First-principles data

When a dilute solid solution of barium in TaNbC2 (R-3m) is calculated with r²SCAN, the Nb-site substitutional solution enthalpy of Ba is 7.16 eV, the ΔH_sol(Ba on Nb site) at saturation is 7.39 eV and the relaxation volume of Ba on the Nb site is 17.2 Å3.